Measurements on V2CAs (P63/mmc) find a density of 6.63 g/cm³ (theoretical density from lattice parameters). According to DFT (r2SCAN), V2CAs in P63/mmc has a ρ of 6.66 g/cm^3, an energy relative to the most stable decomposition products of 12 meV per atom, a cohesion energy of 5.58 eV per atom and a density of states at the Fermi level of 0.59 per eV per atom.
At the DFT (r2SCAN) level, inverse perovskite rubidium auride oxide shows a computed band gap volume deformation potential of 1.46 eV, a pressure derivative of the band gap of -79.2 meV per GPa and a computed volume deformation potential of the minimum direct band gap of 1.29 eV.
According to DFT (r2SCAN), the (11-21) surface plane of Fe6Si2B in P-62m has an E_surf of 2.21 J m⁻².
At the DFT (r2SCAN) level, Zn2Fe2OTe3 in P-4m2 shows a net magnetic moment μ of 0.00 μ_B/atom.
When AlB2 (P6/mmm) is measured, the formation enthalpy is -16 kcal/mol (298 K). According to DFT (r2SCAN), aluminum diboride in P6/mmm has a formation enthalpy of -0.04 eV per atom.
According to DFT (r2SCAN), the (110) surface plane of Th2RuSi3 in Imm2 has an E_surf of 1.39 J m⁻².
At the hybrid DFT (HSE06) level, Ag2SnTeSe2 in Cmc21 shows a computed electronic band gap of 0.75 eV.
According to DFT (r2SCAN), tau-Co23B6 has a ρ of 8.45 g/cm^3, an energy relative to the most stable decomposition products of 34 meV per atom, a cohesion energy of 5.11 eV per atom and a density of states at the Fermi level of 0.78 per eV per atom.